Simulation summary

Compound & Space group & System & Theory & Unit cell dimension a [angstrom] & Length of lattice vector b [angstrom] & c-axis lattice parameter [angstrom] & Density [g/cm³] & Average nearest-neighbor distance ⟨d$_{NN}$⟩ [angstrom] & Shortest Ni nearest-neighbour distance [angstrom] \\
\hline
NiPtCoFe & Pmmm & uniaxial strain ∥ [010]: -1.5% & PBEsol & 3.615 & 3.562 & 3.712 & 12.80 & 2.538 & 2.538 \\